Simulation summary

## dried amorphous SiO2, with strained, exposed Si and 1.4 free OH per nm², N atom (bonded to 2 C and Si, and to Si of the surface) of intact adsorbed SiMe3(NMe2), coverage 0.69 per nm²
PBEsol ΔSCF on r2SCAN+rVV10 geometries results
remark: its lab check passed, but had no case like this; one small patch, and a learned potential made the glass; the surface is metastable, as it has a lower form
core-level N 1s binding energy (from the vacuum level of the adsorbate-free surface, calibrated to one measured line): 406.20 eV

## a-Si3N4 with 4.3 NH2 sites and 4.3 NH sites per nm² of surface, surface N atom (bonded to 2 H, and to C of the adsorbate; 0.9 Å above the adsorbate-free surface's top heavy atom) beside reacted CO2 (turned into CH2NO2 (with NH2 from the slab, on Si)), at a coverage of 0.86/nm²
HSE06 ΔSCF on r2SCAN+rVV10 geometries results
remark: its lab check passed, but had no case like this; one small patch, and a learned potential made the glass; the surface is metastable, as it has a lower form; other products may be lower
core-level N 1s binding energy (from the vacuum level of the adsorbate-free surface, calibrated to one measured line): 405.00 eV
core-level N 1s binding-energy shift (relative to the substrate's own line): 3.93 eV

## AlN(10-10), with one NH2 on each top Al and one H on each top N, N atom (in CH5AlN; bonded to 2 H and Al; accepting 2 H bonds from N, donating an H bond to N) of the adsorbed product of the step N-AlMe2* + NH3 → N-AlMe(NH2)* + CH4 (earlier: AlMe3 monomer binds at N-H and loses Me as CH4), coverage 1.08 per nm²
PBEsol ΔSCF on r2SCAN+rVV10 geometries results
remark: its lab check passed, but had no case like this; the product may have lower forms
core-level N 1s binding energy (from the vacuum level of the adsorbate-free surface, calibrated to one measured line): 401.74 eV
core-level N 1s binding-energy shift (relative to the substrate's own line): 0.80 eV